Calculated properties

crystal & space group & theory & result & measured \\
\hline
Os & P63/mmc & B3LYP & a-axis length 2.767 angstrom; c 4.336 angstrom & a = 2.72 Å (hcp, 298 K) \\
scheelite-type BaWO4 & I41/a & r²SCAN0 & calculated band gap E$_{g}$ 7.6 eV & - \\